TaSe₂–ML SnSe₂ interface; r2SCAN+rVV10 with HSE06 band edges (remark: this method failed a lab check: a barrier's change between two contacts, against spectra); φBn 0.508 eV; φBp 0.927 eV
Si (100)/Ba₂NF (101̄4) junction; r2SCAN+rVV10 with HSE06 band edges; valence band discontinuity ΔEv (positive if higher in Si) 0.30 eV; conduction band discontinuity ΔEc (positive if higher in Si) -0.42 eV
ZrB₂/6H-SiC (0001) Schottky junction; r2SCAN with HSE06 band edges (remark: this method failed its lab check); φBn 0.85 eV; φBp 2.06 eV
Bi₂MgO₆ (100)/MgCN₂ (011̄2) stack; r2SCAN+rVV10; interfacial work of separation 1.53 J m⁻²; shortest interatomic distance across the interface 1.98 Å; interfacial dipole energy 1.81 eV
a-ZrO₂ with a crystalline Os₃V metal gate, with 7 O/nm² at the interface; DFT (r2SCAN) (remark: a learned potential made the glass; this method failed its lab check); effective workfunction Φ_eff 5.059 eV
a-Si₃N₄ on top of Si (001); r2SCAN with HSE06 band edges (remark: this method missed its lab check); valence-band offset ΔEv (barrier for holes) 1.69 eV; Ec(Si₃N₄) − Ev(Si) 2.08 eV; vs measured: the interface of Si with Si3N4 (amorphous): valence band offset = 1.8 eV (in size)
Mo (110)/thortveitite-type Sc₂Si₂O₇ (110); r2SCAN+rVV10; vertical distance across the interface 1.88 Å
NiGe (011) on top of Si₂N₂O (110); r2SCAN+rVV10 with HSE06 band edges (remark: this method failed a lab check: a barrier's change between two metals on one substrate); φBn 4.06 eV; φBp 2.60 eV